First-principles data

[DFT (r2SCAN)] CaPtGeO6 (P-31c, trigonal): energy offset ΔE to the next same-spin valence band = 0.24 eV
[DFT (r2SCAN)] Zr4N3 (C2/m, monoclinic): rigidity modulus = 124 GPa, elastic modulus = 311 GPa, Poisson coefficient = 0.25, density = 6.96 g cm⁻³, incompressibility K = 211 GPa, universal anisotropy index A^U = 0.16
[DFT (r2SCAN)] PdGeIrO6 (P-31c): average Bader volume per Pd atom = 12.3 Å^3, average Bader volume per Ge atom = 6.0 Å^3, average Bader volume per Ir atom = 11.2 Å^3, average Bader volume per O atom = 10.6 Å^3
[DFT (r2SCAN)] AgSnF6 (P-1, triclinic): elastic constant C11 = 46.7 GPa, elastic constant C12 = 3.3 GPa, elastic constant C13 = 25.0 GPa, elastic constant C22 = 32.4 GPa, elastic constant C23 = 19.4 GPa, elastic constant C33 = 59.2 GPa
[r2SCAN+U] LiFeSiO4 (Pc): bulk elastic modulus = 64 GPa
[r2SCAN+rVV10] AgTaCl6 (R-3, rhombohedral): E_form = -1.41 eV/atom
[DFT (r2SCAN)] Fe3Al2Ge (P63/mmc, hexagonal): occupation n_3d per Fe atom = 6.9, centre of gravity of the occupied Fe 3d states with respect to the Fermi energy = -2.45 eV, occupation n_3p per Al atom = 2.3, centre of gravity of the occupied Al 3p states with respect to the Fermi energy = -4.05 eV, occupation n_4s per Ge atom = 1.4, centre of gravity of the occupied Ge 4s states with respect to the Fermi energy = -9.54 eV
[DFT (r2SCAN)] LiY2PtO6 (P21/c, monoclinic): energy offset ΔE to the next same-spin valence band = 0.00 eV
[r2SCAN+SOC] TlIrCl6 (R-3m, rhombohedral): energy separation of the spin-split valence bands = 0.00 meV, spin-splitting coefficient α_VB = 0.00 eV Å, conduction-band spin splitting = 0.00 meV, conduction-band spin-splitting coefficient α = 0.00 eV Å
[DFT (r2SCAN)] Ru5IrGa6 (Immm, orthorhombic): bulk elastic modulus = 230 GPa
[r2SCAN+rVV10] BaNiBiAs (P4/nmm, tetragonal): Fermi-level DOS including spin-orbit effects = 0.82 per eV per atom
[r2SCAN+rVV10 shifted to the HSE06 gap] C13H15N3O3 (Cc, monoclinic): refractive index n (λ → ∞) = 1.78, ε_∞ = 3.18, real part of the complex refractive index at 589 nm = 1.84, optical birefringence (λ → ∞) = 0.328, birefringence (λ = 589 nm) = 0.379, Abbe number V_d = 20